Computed values

We ran PBEsol on the bcc W(001)/O (3.3 atoms/nm²)/bcc W(001) interface (lower layer first, close-packed rows parallel) (remark: the same calculation in r2SCAN missed its lab check; an idealized interface) and found that its work of separation W_sep at the weakest plane is 6.69 J/m2.
When the Σ11 (332)[1-10] symmetric tilt grain boundary in rock-salt HfN is calculated with PBEsol (remark: not checked against measurements; the cut leaves faces that lie above the crystal's plain ones; may depend on the cell's size), the work of separation, W_sep is 3.98 J/m2.